1. trigonal S$_3$SeW$_2$ (P$\bar{3}$m1): DFT (LDA) theoretical band gap 0.7 eV
2. SiGe3 (P3m1), -0.75% biaxial strain in the (0001) plane: PBEsol0 theoretical band gap 1.5 eV
3. orthorhombic MoSe$_8$TaW$_2$ (Pmm2), (010) biaxial strain, ε$_∥$ = +2%, ε$_⊥$ = 0: PBE+D3(BJ) theoretical band gap 0.0 eV
4. monoclinic CrLi$_2$O$_4$V (C2/m), under uniaxial strain of +3% in the [001] direction: DFT-PBE (remark: doubtful: the gap is so narrow that the bands may be crossed or inverted) theoretical band gap 0.0 eV